Simulation summary

Calculations on a single Cu adatom at a close-packed step on Cu(100) with 50% Mg in the edge row, at every other site with transition-state theory on RPBE with r2SCAN+rVV10's prefactor (remark: the same calculation in r2SCAN+rVV10 missed its lab check on barriers; the adatom is metastable, as it's lower once it enters or rearranges the surface; the added element's arrangement is assumed) yield a downhill hop rate across the step edge, per path, 25 °C of 17000 s⁻¹, a downhill hop rate across the step edge, per path, 100 °C of 1.1e+06 s⁻¹, a downhill hop rate across the step edge, per path, 250 °C of 1.2e+08 s⁻¹ and a downhill hop rate across the step edge, per path, 400 °C of 1.6e+09 s⁻¹.